Calculated properties

At the PBEsol ΔSCF on r²SCAN+rVV10 geometries level, a surface Hf atom (bonded to 4 O and 2 F, and to F of the adsorbate; 1.1 Å below the adsorbate-free surface's top heavy atom; one of 2 alike) beside reacted SiF4 (split into F3Si (on Hf and O) and F (on Hf)) on fluorinated m-HfO2(001) with 7.6 bridging F/nm² (coverage 0.95 per nm²) (remark: its lab check passed, but had no case like this; one of several forms of this termination; the surface is metastable, as it has a lower form; its calibration, in a metal, may not carry over; other products may be lower; less sure for a transition metal in a compound) shows a Hf 4f7/2 core-level binding energy (CLBE, from the surface's pre-adsorption vacuum level, aligned to one measured peak) of 22.41 eV.